Calculations on substitutional Ti at the Rh site of the Σ5 (310)[001] symmetric tilt grain boundary in CsCl-type RhAl (areal solute density 1/0.84 nm⁻²) with RPBE (remark: not checked against measurements) yield an impurity segregation energy at the most favourable site with respect to a substitutional lattice site in bulk RhAl (negative = exothermic) of -1.36 eV.